PET-OMat-S (machine-learned potential) run on Pd-Au-Ga compound PdAu2Ga in Fmmm, orthorhombic finished: bulk modulus = 125 GPa
PBEsol run on scandium aluminum fluoride ScAlF6 in Fm-3m, cubic finished: shear modulus (Hill average) = 55.05 GPa, Young's modulus (Hill average) = 141.6 GPa, elastic constant C11 = 277.8 GPa, elastic constant C12 = 26.75 GPa, elastic constant C44 = 29.33 GPa
PBEsol run on AlIn5NP5 in Cm, monoclinic finished: elastic Debye temperature = 317.4 K
TASK run on AlGa3BP5 in Imm2, orthorhombic finished: calculated band gap = 1.24 eV